Computed values

With r2SCAN+rVV10, we obtain for the etch step (*Si)SiF3 + HF(g) + NH3(g) → *SiH + NH3(g) + SiF4(g) (HF breaking the last Si-Si back bond, with NH3 as the proton's relay; once the site has reacted with 2 HF) on H-terminated Si(111) with one H per top-layer Si atom (1.15 nm² surface cell) a length of the new Si-H bond in the product of 1.47 Å.

Calculations on the reaction O-SiH2(NEt2)* → O-SiH3* + EtN=CHMe (β-hydride elimination; following O-H* + SiH2(NEt2)2 → O-SiH2(NEt2)* + HNEt2; the grafted Si is bonded to one O of the surface) on alpha-cristobalite SiO$_{2}$ (101) surface, single silanol coverage 4.9 /nm² (1.63 nm² surface cell) with r2SCAN+rVV10 yield a length of the new Si-H bond in the product of 1.48 Å.